Calculated properties

formula & symmetry & case & theory & remark & specific surface energy [J m-2] & experiment \\
\hline
LiBi (110) surface & P4/mmm, tetragonal & 9.4 Å thick layer & GGA-PBEsol & - & 0.50 & - \\
rhombohedral Bi (0001) surface & - & 19.2 Å thick layer & DFT-LDA & - & 0.37 & Bi (phase not stated): mean surface energy 0.55 J/m² (523 K) \\
ordered W$_{0.5}$Mo$_{0.5}$ (100) surface & Cmmm, orthorhombic & 6.3 Å thick layer & GGA-PBEsol & - & 3.95 & - \\
CsZr$_{2}$As$_{2}$ (100) surface & I4/mmm, tetragonal & 6.8 Å thick layer & GGA-PBEsol & - & 0.97 & - \\
B3 MgTe (110) surface & - & 16.1 Å thick layer & rSCAN & doubtful: it includes the strain energy of another functional's geometry & 0.37 & - \\
cotunnite-type ZrO$_{2}$ (001) surface & Pnma, orthorhombic & 9.7 Å thick layer & SevenNet-0 (machine-learned potential) & - & 0.83 & ZrO2 (monoclinic, P21/c): mean surface energy 2.9 J/m² (surface enthalpy, hydrated surface, averaged over facets, calorimetry on nanoparticles) \\
PtVSi (10$\bar{1}$0) surface & P6$_{3}$/mmc, hexagonal & 7.3 Å thick layer & MACE-MPA-0 (machine-learned potential) & - & 1.58 & - \\
Zr$_{3}$CN (0001) surface & R$\bar{3}$, rhombohedral & 10.5 Å thick layer & GGA-PBE & doubtful: it includes the strain energy of another functional's geometry & 2.92 & - \\
wurtzite BP (10$\bar{1}$0) surface & P6$_{3}$mc, hexagonal & 16.5 Å thick layer & PBE+D3(BJ) & doubtful: it includes the strain energy of another functional's geometry & 1.92 & - \\
FeCo4 & C2/m & (100) surface, 3.6 Å film & EAM (force field) & - & 2.20 & - \\
Ta$_{3}$MoCo$_{2}$ (110) surface & Fmm2, orthorhombic & 6.4 Å thick layer & GGA-PBE & - & 2.82 & - \\
PtCrSb$_{2}$ (10$\bar{1}$0) surface & P$\bar{3}$m1, trigonal & 7.1 Å thick layer & GGA-PBE & doubtful: it includes the strain energy of another functional's geometry & 0.67 & - \\
ZnSiAsBi (11$\bar{2}$0) surface & R3m, rhombohedral & 6.2 Å thick layer & PET-OMAD-S (machine-learned potential) & - & 0.51 & - \\
Cu$_{2}$O (111) surface & Pn$\bar{3}$m, cubic & 7.3 Å thick layer & DFT-LDA & doubtful: it includes the strain energy of another functional's geometry & 1.13 & - \\
Ti$_{2}$CuAl (110) surface & Pmmm, orthorhombic & 9.2 Å thick layer & DFT-LDA & doubtful: it includes the strain energy of another functional's geometry & 1.99 & - \\
ordered PbS$_{0.5}$Se$_{0.5}$ (110) surface & P4/mmm, tetragonal & 9.0 Å thick layer & GGA-PBEsol & - & 0.29 & - \\
GaAlNAs (11$\bar{2}$0) surface & P3m1, trigonal & 5.3 Å thick layer & GGA-PBEsol & - & 0.46 & - \\
Ni4GeSi & Pmn21 & (100) surface, 7.5 Å film & PET-OMat-S (machine-learned potential) & - & 1.74 & - \\
MoAlB MAB phase (001) surface & - & 4.6 Å thick layer & DFT-LDA & doubtful: it includes the strain energy of another functional's geometry & 3.11 & - \\
CoNiCuSn (010) surface & P2$_{1}$/m, monoclinic & 8.6 Å thick layer & GGA-PBE & - & 1.15 & - \\
ordered Cd$_{0.5}$Zn$_{0.5}$Te (11$\bar{2}$0) surface & R3m, rhombohedral & 8.9 Å thick layer & SevenNet-l3i5+D3(BJ) (machine-learned potential) & - & 0.35 & - \\
delta′-Ti$_{2}$N (001) surface & I4$_{1}$/amd, tetragonal & 11.0 Å thick layer & PET-OMat-S (machine-learned potential) & - & 1.84 & - \\
WMoSi4 & P4/mmm & (101) surface, 5.9 Å film & GGA-PBE & doubtful: it includes the strain energy of another functional's geometry & 2.27 & - \\
zincblende AlP (110) surface & - & 7.7 Å thick layer & GGA-PBE & doubtful: it includes the strain energy of another functional's geometry & 0.89 & - \\